Calculated properties

- AgCuAl₄ (space group #156): EAM (force field) GH 32.30 GPa, E_VRH 87.05 GPa, elastic constant C11 149.1 GPa, elastic constant C12 78.18 GPa, elastic constant C13 68.31 GPa, elastic constant C33 132.6 GPa
- Tl₄SbBi₃ (space group #215): PET-OMAD-S (machine-learned potential) GH 10.08 GPa, E_VRH 27.33 GPa, elastic constant C11 39.53 GPa, elastic constant C12 27.77 GPa, elastic constant C44 14.46 GPa, Poisson's ratio νH in the Hill approximation 0.356
- LaAuO (space group #129): vdW-DF GH 20.60 GPa, E_VRH 55.60 GPa, elastic constant C11 100.9 GPa, elastic constant C12 41.98 GPa, elastic constant C13 44.86 GPa
- In₃PO₇ (space group #160): PET-OMat-S (machine-learned potential) GH 25.45 GPa, E_VRH 70.75 GPa, elastic constant C11 119.3 GPa, elastic constant C12 83.40 GPa, elastic constant C13 106.5 GPa, elastic constant C33 190.5 GPa
- Mo₅RuRhAl (space group #25): PET-OMat-S (machine-learned potential) GH 101.2 GPa, E_VRH 266.4 GPa, Poisson's ratio νH in the Hill approximation 0.316, polycrystalline P-wave velocity 6.208 km s⁻¹, shear sound speed (polycrystalline) 3.220 km s⁻¹, elastic-constant Debye temperature TD 434.0 K
- Mg₃CdSe₄ (space group #215): r²SCAN GH 17.18 GPa, E_VRH 46.32 GPa, frequency of the highest optical mode at Γ in the computed cell 303.0 cm-1, ΔH_mix relative to MgSe (F-43m) and CdSe (F-43m) 0.835 meV per atom, Poisson's ratio νH in the Hill approximation 0.348, polycrystalline P-wave velocity 4.357 km s⁻¹
- CsBaCl3 (space group P4/mbm): GGA-PBEsol GH 6.87 GPa, E_VRH 18.39 GPa, elastic constant C11 22.13 GPa, elastic constant C12 17.56 GPa, elastic constant C13 10.40 GPa, elastic constant C33 55.55 GPa
- LuSbO₄ (space group #65): GGA-PBEsol GH 84.29 GPa, E_VRH 218.4 GPa, Poisson's ratio νH in the Hill approximation 0.295, polycrystalline P-wave velocity 6.120 km s⁻¹, shear sound speed (polycrystalline) 3.298 km s⁻¹
- CaZn₂As₂ (space group #164): GGA-PBEsol GH 34.35 GPa, E_VRH 87.48 GPa, elastic constant C11 132.6 GPa, elastic constant C12 40.02 GPa, elastic constant C13 31.53 GPa
- Ag2CuSn (space group Pmmm): PET-OMat-S (machine-learned potential) GH 17.80 GPa, E_VRH 49.72 GPa, Poisson's ratio νH in the Hill approximation 0.397, polycrystalline P-wave velocity 3.357 km s⁻¹, shear sound speed (polycrystalline) 1.388 km s⁻¹, elastic-constant Debye temperature TD 178.8 K
- HgZn₃S₂Te₂ (space group #156): GGA-PBEsol GH 19.35 GPa, E_VRH 51.92 GPa, elastic constant C11 78.54 GPa, elastic constant C12 41.32 GPa, elastic constant C13 35.80 GPa, elastic constant C33 112.4 GPa
- SrLuO₄ (space group #8): r²SCAN GH 18.66 GPa, E_VRH 52.43 GPa, Poisson's ratio νH in the Hill approximation 0.405, polycrystalline P-wave velocity 4.278 km s⁻¹, shear sound speed (polycrystalline) 1.709 km s⁻¹, elastic-constant Debye temperature TD 238.3 K
- LaScIn₂O₆ (space group #148): SevenNet-l3i5 (machine-learned potential) GH 50.64 GPa, E_VRH 132.3 GPa, elastic constant C11 208.2 GPa, elastic constant C12 88.20 GPa, elastic constant C13 64.59 GPa, elastic constant C33 179.6 GPa
- CrAu₃ (space group #221): PET-OMat-S (machine-learned potential) (remark: not the ground state) GH 22.30 GPa, E_VRH 62.92 GPa, frequency of the highest optical mode at Γ in the computed cell 176.7 cm-1, Poisson's ratio νH in the Hill approximation 0.411, polycrystalline P-wave velocity 3.098 km s⁻¹, shear sound speed (polycrystalline) 1.205 km s⁻¹
- AuAgCu (space group #44): SevenNet-l3i5 (machine-learned potential) (remark: doubtful: it relaxed to a cell whose proportions differ from the given one's by over 8%) GH 24.42 GPa, E_VRH 68.59 GPa, Poisson's ratio νH in the Hill approximation 0.404, polycrystalline P-wave velocity 3.459 km s⁻¹, shear sound speed (polycrystalline) 1.387 km s⁻¹, elastic-constant Debye temperature TD 185.4 K
- Ca2Cu2AsSb (space group P-6m2): MACE-MPA-0 (machine-learned potential) GH 34.45 GPa, E_VRH 85.89 GPa, elastic constant C11 128.9 GPa, elastic constant C12 46.55 GPa, elastic constant C13 34.60 GPa, elastic constant C33 60.27 GPa